Computed values

K adatom on a freestanding 2H-MoTe2 monolayer
functional: r²SCAN+rVV10
most stable charge state for EF at midgap: 1 e

gas-phase reaction AlMe2(OEt) → AlMe2 + OEt
functional: ωB97M(2)//PBE0-D3(BJ)
remark: not checked against measurements
bond dissociation enthalpy at 298 K: 490.4 kJ mol⁻¹

clean (0001) surface of ruthenium, reaction [C6H5N]H* + SiH(NMe2)3 → [C6H5N]SiH(NMe2)2* + HNMe2 (SiH(NMe2)3 = tris(dimethylamino)silane) at a full inhibitor layer of aniline (bound by aniline → C6H6N* + ½ H2; 1.9 per nm²), 1.57 nm² supercell
functional: r²SCAN+rVV10
QTAIM charge of the reacting H atom at the transition state: 0.48 e
QTAIM charge of the reacting Si atom at the transition state: 3.08 e

amorphous HfO2 with 6.7 OH per nm², reaction O-[C3H9Si]* + Hf(NMe2)4 → O-Hf(NMe2)3* + [C3H9Si]NMe2 (Hf(NMe2)4 = tetrakis(dimethylamido)hafnium) at a full inhibitor layer of chlorotrimethylsilane (bound by SiMe3Cl + H* → SiC3H9* + HCl; 2.5 per nm²), 1.19 nm² cell, gas at 10 Pa
functional: transition-state theory on ωB97M-V//r²SCAN+rVV10
remark: not checked against measurements; an unconfirmed saddle; one patch of a glass that a learned potential made; other bonds change too; with estimated vibrations
log10(r_net / s⁻¹) per site at 150 °C, competing reactions neglected: -17.5
log10(r_net / s⁻¹) per site at 250 °C, competing reactions neglected: -15.6
log10(r_net / s⁻¹) per site at 350 °C, competing reactions neglected: -14.4

missing oxygen atom in amorphous In-Zn oxide with an In-to-Zn atomic ratio of 1:1, O coordination 2 In + 2 Zn, mean of 5 sites
functional: HSE06 hybrid DFT
remark: a learned potential made the glass; not checked against measurements
minimum one-hop energy barrier for vacancy migration, charge +2: 0.80 eV

free-standing (100) film of 4 cation layers cut from body-centred tetragonal (P42/mnm) GaN, clean slab, indexed to a 5.5 × 5.5 × 3.2 Å bulk cell
functional: HSE06 on r²SCAN+rVV10 geometries
remark: not checked against measurements; the k-mesh can miss a band edge
electron affinity measured from the bulk EC to the mean of the two surface vacuum levels: 3.14 eV

bixbyite In2O3, Bi substitutional on In (BiIn), at the 24d position, 6 × O at ⟨d⟩ = 2.19 Å, all Δμ = 0 relative to the elements
functional: rev-vdW-DF2 with HSE06 band edges
remark: not checked against measurements
midgap formation energy: 0.79 eV
stable charge state q at midgap EF: 2 e

β-Si3N4, Sb substitutional on N (SbN), N site with 3 Si ligands, mean bond length 1.74 Å, net spin moment 1 μB when the charge is -1 and 0 μB when it is -2, metastable geometry at charge -2
functional: DD-r²SCAN
remark: it has rearranged away from the named sites; one charge is never the lowest (negative U); such values missed their lab check
PL FWHM (0 K, hole capture, initial charge -2): 0.80 eV

aqueous reaction Si(OH)2F-OH + H3PO4 (Si-O bond cleavage), 1 M etchant, 3 more waters treated explicitly, associative channel
functional: ωB97M-V/SMD//B3LYP-D4
remark: this method missed its lab check
E_elec(PC) rel. to isolated reactants: -48.7 kJ mol⁻¹

an isolated pair of neutral Mn and Ag atoms, lowest electronic state found, classical scattering by the repulsive part of the potential, by centre-of-mass energy
functional: scalar-relativistic LDA
remark: not checked against measurements
momentum-transport cross section for collisions at 100 eV: 4.02 Å²
momentum-transport cross section for collisions at 300 eV: 2.49 Å²
momentum-transport cross section for collisions at 1000 eV: 1.38 Å²
momentum-transport cross section for collisions at 3000 eV: 0.742 Å²

AlI + Br channel of gas-phase AlBrI dissociation
functional: B2GP-PLYP-D3(BJ)//ωB97X-D3(BJ)
remark: not checked against measurements
BDE(0 K): 2.42 eV

vacant Si site at the Ca-terminated (010) facet of CaSi (structure type CrB), ideal surface with the energetically preferred termination
functional: r2SCAN meta-GGA
remark: this method missed its lab check on pure metals' adatoms; uses lower magnetic states in which it wasn't relaxed
barrier height for migration along the [001] direction: 2.06 eV
Arrhenius activation energy for diffusion (formation + migration) in direction [001], stoichiometric material at 300 °C: 3.11 eV
migration barrier perpendicular to [001]: 3.22 eV
activation energy Q for diffusion transverse to [001], formation plus migration, at exact stoichiometry and 300 °C: 4.27 eV

vacuum-separated ZrO2 (101) slab containing 8 cation planes and constructed from the non-centrosymmetric orthorhombic structure (space group Pca2_1), Ps along c, 2 × (F⁻ adsorbed on the + face, F replacing O on the − face) per cell of area 37 Å²
functional: r²SCAN+rVV10
remark: not checked against measurements
CN_eff (cation layer 1 from the polarization's positive face): 4.8
CN_eff (cation layer 2 from the polarization's positive face): 6.5
CN_eff (cation layer 3 from the polarization's positive face): 6.9
CN_eff (cation layer 4 from the polarization's positive face): 6.8
CN_eff (cation layer 5 from the polarization's positive face): 6.7
CN_eff (cation layer 6 from the polarization's positive face): 6.8

InGaZnO4 with an amorphous structure, O atom (bonded to 2 In and 2 Zn; 2.54 Å from the defect) at interstitial H (charge +1; as a hydroxyl; nearest metals Zn at 2.5 Å, Zn at 2.5 Å, In at 2.6 Å, Zn at 2.7 Å and Ga at 3.1 Å)
functional: HSE06 on r²SCAN geometries
remark: such values missed their lab check; a learned potential made the glass; includes a lasting rearrangement of the glass
NQCC C_Q for ¹⁷O: 1.96 MHz

the reaction Mo(PhMe)* → Mo(cyclo[C(CH2)CHCHCHCHCH])* + H* on Mo(110)
functional: harmonic transition-state theory on r²SCAN+rVV10//rev-vdW-DF2
remark: the same calculation in rev-vdW-DF2 missed its lab check on barriers
log₁₀ of the forward rate constant kf (s⁻¹) at 200 °C: 9.0
log₁₀ of the forward rate constant kf (s⁻¹) at 300 °C: 9.7
log₁₀ of the forward rate constant kf (s⁻¹) at 400 °C: 10.1
log10 of the backward rate constant in site⁻¹ s⁻¹ at 300 °C and unit coverages: 1.4

amorphous-phase Al2O3, reaction Al-O + H2O → Al-OH + H-O of one molecule with one Al-O bond, one scissile bond of 1.72 Å selected for a low-lying transition state, with 4 O around the target Al and 3 Al around the leaving O, whose other bonds are at 127° and 148° to it
functional: r²SCAN on r²SCAN+rVV10 geometries
remark: not checked against measurements; a learned potential made the glass; other bonds change too; the search is unsure in glasses with a metal; includes a lasting rearrangement of the glass
energy of the pre-reaction complex relative to the gas-phase molecule and the bare glass: -0.66 eV

Cu2O(100) with 5.6 bridging OH per nm² (a model of copper's native oxide), carrying the product of O-H* + Ru(PhEt)(Et-chd) → O-Ru(PhEt)(Et-chd·H)*, reaction Ru(PhEt)(Et-chd·H)* + H2 → RuH(PhEt)* + Et-chd·H2, 1.43 nm² supercell
functional: rev-vdW-DF2//r²SCAN+rVV10
remark: not checked against measurements; a lower path may exist; a spin crossing wasn't calculated; an unconfirmed saddle; its electronic state is in doubt; the path was followed in a higher electronic state; the saddle may be that of another motion
Ea from the adsorbed state: 0.96 eV
transition-state energy relative to the separated reactants: 0.87 eV

decomposition of surface-bound BF3 to surface-bound BF2 and fluorine adatom on W(110)
functional: optB88-vdW//rev-vdW-DF2
remark: the same calculation in rev-vdW-DF2 missed its lab check
activation energy from the adsorbed reactant: 0.29 eV
saddle-point energy with respect to the gaseous reactant: -0.34 eV

fluorinated w-ZnO(10-10) (11.9 F/nm²), reaction Zn(PEt3)2* + 2 F* → Zn vacancy + ZnF2(PEt3)2(g) at a top Zn atom (originally bonded to 4 F and 1 O), 1.34 nm² surface cell
functional: rev-vdW-DF2//r²SCAN+rVV10
remark: not checked against measurements; a state may be metastable; crowded by its periodic images; the surface is metastable, as it has a lower form
etch product desorption energy: 3.04 eV

second transition state in the aqueous cleavage of the Ge-O bond of GeCl3-OGeH3 (a cluster model of GeO2) by acid hydrolysis with H3O⁺, 3 further explicit waters, etchant at 1 mol/L, associative path; at this point: H transfer
functional: ωB97M-V/SMD//B3LYP-D4
bond order (Wiberg) of the Ge–O linkage to the departing fragment: 0.63
IAO atomic charge at the Ge centre: 1.27 e
IAO charge on the leaving O: -0.79 e

Langmuir–Hinshelwood reaction of Ta(CH3)(NH)Cl2* with H* yielding Ta(NH)Cl2* and CH4* on N-terminated epsilon-TaN(10-11)
functional: harmonic transition-state theory on RPBE//rev-vdW-DF2
remark: the barrier may be far too high, as the path may not begin at the reactant's lowest pose
log₁₀(k1/s⁻¹), forward step, per site with θ = 1 for each adsorbed reactant, T = 200 °C: -3.0
log₁₀(k1/s⁻¹), forward step, per site with θ = 1 for each adsorbed reactant, T = 300 °C: -0.2
log₁₀(k1/s⁻¹), forward step, per site with θ = 1 for each adsorbed reactant, T = 400 °C: 1.8
log10 of the backward rate constant in site⁻¹ s⁻¹ at 300 °C and unit coverages: 0.8

(101)-oriented α-cristobalite SiO2 with a single-silanol surface concentration of 4.9 × 10¹⁴ cm⁻², Cl atom (in Cl3HfMgO; bonded to Hf) of the adsorbed product of the step Mg-O-H* + HfCl4 → Mg-O-HfCl3* + HCl (earlier: MgCp2 binds at O-H and loses Cp as CpH, then H2O replaces the grafted group's Cp with OH, releasing CpH), at a coverage of 0.61/nm²
functional: HSE06 ΔSCF on r²SCAN+rVV10 geometries
remark: not checked against measurements; the product may have lower forms
Cl 2p3/2 binding energy minus that of Cl bonded to Hf in gaseous HfCl4: -1.25 eV

CH3C(CH2)NC(CH3)NC(CH2)CH2 adsorbed on Ni-terminated δ-Ni2Si(100) (axes b < a < c)
functional: optB88-vdW//rev-vdW-DF2
remark: the same calculation in rev-vdW-DF2 missed its lab check
formation energy relative to CH4(g), NH3(g) and H2(g): 6.80 eV

Si–F bond cleavage in SiF3-F by H3PO4 in aqueous solution, 1 M etchant, 3 more waters treated explicitly, associative channel
functional: B3LYP-D4/C-PCM
remark: this method missed its lab check
rise in G at 25 °C evaluated between the same two points as the ωB97M-V barrier: 47.1 kJ mol⁻¹